First-principles data

- Ba2GeO2Te2 in P21/m, (010) surface, 15.9 Å film: DFT (r2SCAN) ionisation energy 5.1 eV